Computed values

With r2SCAN+rVV10//rev-vdW-DF2, we obtain for atomic Ru adsorbed on Ru(0001) precovered with 9.8 NH per nm² (supercell area of 1.02 nm²) (remark: the same calculation in rev-vdW-DF2 missed its lab check on clean surfaces) a formation energy relative to the Ru bulk phase of 2.49 eV and a change in adsorbate binding energy from the clean surface (positive = weakened, negative = strengthened) of 1.12 eV. With r2SCAN+rVV10, we obtain for WF₆ adsorbate on a distorted, bare cubic TaN(100) slab (molecular adsorption, coverage 0.65 nm⁻²) (remark: a lower magnetic state wasn't used; the thin slab distorts; the surface is metastable, as it has a lower form; a bond of the surface opens) a minimum W-Ta distance between adsorbate W and surface Ta of 2.56 Å, a minimum F-Ta distance between adsorbate F and surface Ta of 2.08 Å, a minimum W-N distance between adsorbate W and surface N of 2.20 Å and a largest change in W–F bond distance upon adsorption of 0.320 Å. Calculations on the reaction Ru(Me-amd)2(CO)2* → Ru(Me-amd)2(CO)* + CO* on Al-terminated RuAl(100) (Me-amd: N,N'-dimethylacetamidinate) with rev-vdW-DF2 (remark: this method puts whole depositions too far uphill) yield a reaction energy at infinite separation of the adsorbed species of -2.17 eV. With r2SCAN + a Boltzmann size-effect model, we obtain for ε-Cu₃Sn (Pmmn) ((010) top surface, current along [100], single crystal, fully diffuse surfaces, setting with a < b) (remark: not checked against measurements; its bulk resistivity comes from a calculation that missed its lab check) a square-wire resistivity at 295 K and 5 nm linewidth of 22.9 μΩ cm, a square-wire resistivity at 295 K and 10 nm linewidth of 14.1 μΩ cm and a square-wire resistivity at 295 K and 20 nm linewidth of 9.58 μΩ cm. With r2SCAN+rVV10, we obtain for the etch step *NbO + *F → NbOF(g) (the Nb is an adatom, and takes F from the terrace) on Nb(110) with 7.3 F per nm² on its terrace (1.23 nm² cell) (remark: not checked against measurements; the open-shell product is less sure) an E_rxn to the isolated products of 4.93 eV, an energy change on desorption of the gaseous product of 4.78 eV and a product desorption energy, starting from its lowest-energy adsorption mode found of 5.14 eV. Calculations on solid Zn(C14H28N3OS)2 (C14H28N3OS has SMILES CC(C)N(C(=O)N=C([S-])N(C(C)C)C(C)C)C(C)C) (molecular solid, space group P21, 2 formula units in the primitive cell) with rev-vdW-DF2 (remark: this method missed its lab check on differences between like compounds; this functional's sublimation energies depend on the pseudopotentials) yield a ΔE_sub (static, no vibrations) of 184.3 kJ mol⁻¹, a ΔH_subl at T = 298 K of 181.6 kJ mol⁻¹, a cohesive energy of the crystal relative to unrelaxed molecules of 196.1 kJ mol⁻¹ and a single-molecule energy change on optimisation in vacuo from the solid-state geometry of -11.8 kJ mol⁻¹. Calculations on the gas-phase DEA reaction TaClBr + e⁻ → TaCl + Br⁻ with B2GP-PLYP-D3(BJ)//ωB97X-D3(BJ) (remark: not checked against measurements; includes a large, rough spin-orbit shift; a ground state's spin is unsure; spin-contaminated) yield a thermodynamic threshold (T = 0 K) of 1.28 eV. With LAK + Boltzmann transport with a constant mean free path, we obtain for niobium carbide (Nb₂C) (P3̄m1) (r2SCAN-optimized geometry) (remark: the same calculation in r2SCAN missed its lab check; the lattice has imaginary phonons at 295 K in one or more functionals) a weak-field ordinary Hall coefficient at 295 K with the magnetic field along the a axis of -17.6 ×10⁻¹⁰ m³/C, a low-field ordinary Hall coeff. (295 K, B ∥ c, n-type negative) of -15.0 ×10⁻¹⁰ m³/C and an ordinary Hall effect (OHE) coefficient averaged over orientations at 295 K (weak field, negative for electrons) of -16.8 ×10⁻¹⁰ m³/C. Calculations on S incorporated on the O sublattice in monoclinic ZrO₂ (ground-state structure at each charge state q) with HSEsol (remark: not checked against measurements) yield a relaxation volume ΔV_rel of the 0 charge state of 0.8 Å^3, a strain derivative of the formation energy in charge state 0 under tensile biaxial strain in the (001) plane of -263 meV/% and a dE_f/dε (uniaxial stress ∥ [100], tensile ε > 0, q = 0) of 10 meV/%. With B2GP-PLYP-D3(BJ)//ωB97X-D3(BJ), we obtain for the gas-phase dissociative ionization e⁻ + ZnEt(NH2) → Zn(NH2)⁺ + C2H5 + 2 e⁻ (remark: not checked against measurements) a thermodynamic threshold (T = 0 K) of 10.88 eV. With DD-PBE0 on HSE06 geometries, we obtain for C on N's site in BN (F-43m) (charge 0, spin 1/2, about C3v symmetry, nucleus: B with 1 C at 1.56 Å and 3 N at 1.56 to 1.59 Å, 1.56 Å from the atom with the most spin, mean of 3 alike) an isotropic hyperfine parameter a for ¹¹B of -8.84 MHz, a b(¹¹B) (A∥ = a + 2b) of 2.69 MHz, a ¹¹B quadrupolar coupling constant CQ of -1.35 MHz and a net spin within the atom's Voronoi cell of 0.007 electrons. Calculations on an inhibitor layer of (dimethylamino)trimethylsilane (bound by SiMe3(NMe2) + H* → SiC3H9* + C2H7N) on amorphous TiO₂ with 4.1 OH/nm² (surface cell area 1.46 nm²) with rev-vdW-DF2//r2SCAN+rVV10 (remark: r2SCAN+rVV10 missed its lab check on layers' densities and losses; one patch of a glass that a learned potential made) yield an incremental reaction energy per molecule from 0 to 0.7 molecules per nm² of -1.14 eV, an incremental reaction energy per molecule from 0.7 to 1.4 molecules per nm² of -0.87 eV, an incremental reaction energy per molecule from 1.4 to 2 molecules per nm² of -1.00 eV, an incremental reaction energy per molecule from 2 to 2.7 molecules per nm² of -0.81 eV and an incremental reaction energy per molecule from 2.7 to 3.4 molecules per nm² of -0.92 eV. Calculations on an antipolar Pbca HfO₂ (010) slab in vacuum (6 cation layers) (10.0 x 5.2 x 5.0 Å reference cell for hkl, uncovered surfaces) with r2SCAN on r2SCAN+rVV10 geometries (remark: not checked against measurements) yield a surface energy (mean of both faces) of 1.95 J/m^2, an E − E(bulk monoclinic P21/c) of 554.8 meV per cation, a relative energy of the parent bulk polymorph, referenced to bulk monoclinic P21/c of 44.1 meV per cation and an absolute electrostatic potential energy difference between the vacuum regions on either side of the slab of 0.00 eV. Calculations on an In atom (bonded to 6 O; 3.24 Å from the defect) at interstitial H (charge -1; as H on metal; nearest metals Zn at 1.7 Å, Zn at 1.7 Å, In at 3.0 Å, In at 3.2 Å and Ga at 3.3 Å) in amorphous 3:1:2 indium-gallium-zinc oxide with DFT-r2SCAN (remark: such values missed their lab check, which had only other elements; a learned potential made the glass; the structure isn't a minimum in HSE06; usually not the lowest form at this charge; includes a lasting rearrangement of the glass) yield a QCC C_Q for In-115 of -105 MHz and an electric field gradient asymmetry parameter of 0.52. With transition-state theory on rev-vdW-DF2//r2SCAN+rVV10, we obtain for the reaction AsH3 → AsH2* + H* (opening one of the surface's Si-Si bonds) on H/Si(100)-(2×1) at one H per dimer atom (1.18 nm² supercell, gas pressure 10 Pa) (remark: this method missed its lab check on sticking probabilities) an Arrhenius activation energy of the reaction from the adsorbed state at 250 °C of 1.68 eV, a log10(k/s⁻¹) from the adsorbed state at 250 °C of -4.5, a log10 of the back-reaction rate constant in s⁻¹ at 250 °C of -5.9 and a log10 of the reactive sticking coefficient at 250 °C of -18.1. With rev-vdW-DF2//r2SCAN+rVV10, we obtain for the reaction HF(g) → HF(surface, split or whole) on 4H-SiC(0001), with one H on each top Si atom, after adsorbing 4.1 HF per nm² (0.98 nm² supercell) (remark: r2SCAN+rVV10 missed its lab check on metals; a rebuilt layer, which a real surface needn't reach; on the hexagonally stacked one of this polytype's two terraces) a mean differential reaction energy over the range from zero to this coverage of -0.92 eV and a mean energy of reaction for raising the coverage from 3.1 per nm² to this value of -0.99 eV. Calculations on orthorhombic antipolar HfO₂ (space group No. 61, Pbca) containing uncompensated oxygen vacancies on 1.56% of the O sublattice (pseudomorphic to the polar phase's (001) plane biaxially strained by -2%, adopting its own minimum-energy orientation, Hf₃₂O₆₃ cell) with r2SCAN+rVV10 (remark: not checked against measurements) yield a total energy difference with respect to the Pca2_1 ferroelectric film of -49.1 meV per formula unit. Calculations on gaseous RuCl2(CO)4⁺ (doublet, cation of: tetracarbonyldichlororuthenium) with ωB97X-D3(BJ) yield a Hirshfeld α − β electron population per carbonyl ligand of 0.00. With RPBE on r2SCAN geometries, we obtain for N interstitial at the (111) coherent twin boundary in Pt (Fm3̄m) (remark: not checked against measurements) a segregation energy for the most stable site in the planar fault, with negative values meaning binding of -0.171 eV. With rev-vdW-DF2, we obtain for solid Al3(C4H9O)3Cl6 (C4H9O has SMILES CCCC[O-]) (crystalline molecular solid, P1̄, 4 formula units per primitive unit cell, crystallographic disorder removed in the model) a dens. of 1.458 g/cm³. Calculations on gaseous GaH(NH2)2 (name: diamidohydridogallium) with binary-encounter-Bethe (BEB) theory on Hartree-Fock orbitals with an ωB97M-V threshold (remark: not checked against measurements) yield an electron collisional ionisation rate coefficient in a Maxwellian plasma with kT_e = 2 eV of 2.6e-16 m³/s, an electron collisional ionisation rate coefficient in a Maxwellian plasma with kT_e = 3 eV of 1.9e-15 m³/s, an electron collisional ionisation rate coefficient in a Maxwellian plasma with kT_e = 5 eV of 1.2e-14 m³/s and an electron collisional ionisation rate coefficient in a Maxwellian plasma with kT_e = 10 eV of 5.9e-14 m³/s. Calculations on one N2 molecule in a-HfSiO₄ (in the ring of 1 Hf, 5 Si and 6 O forming one cell's limiting constriction, whose centre lies 1.87 Å from the nearest atom of the undistorted network, shortest contact 2.42 Å for N···O) with r2SCAN on r2SCAN+rVV10 geometries (remark: not checked against measurements; a learned potential made the glass) yield a gas permeation barrier, taken as the maximum insertion energy along the easiest path through the glass with respect to the free gas of 2.07 eV and a bottleneck energy of the easiest diffusion path through the glass, relative to the most stable site of 1.81 eV. With PBEsol ΔSCF on r2SCAN+rVV10 geometries, we obtain for a C atom (in C9H22N3, which has no bond to the surface; bonded to 3 N) of reacted N,N'-diisopropyl-N'',N''-dimethylguanidine (turned into C9H22N3 (with H from the slab, with no bond to the surface)) on α-cristobalite SiO₂(101) surface with 4.9 single silanol groups per nm² (adsorbate coverage of 0.61 per nm²) (remark: its lab check passed, but had no case like this; other products may be lower) a C 1s BE (vs. E_vac of the adsorbate-free surface, one-point calibration to experiment) of 293.94 eV. Calculations on dissociative electron attachment to gas-phase VOF₃ yielding VOF₂⁻ + F with B2GP-PLYP-D3(BJ)//ωB97X-D3(BJ) (remark: not checked against measurements) yield a thermodynamic threshold (T = 0 K) of 3.29 eV.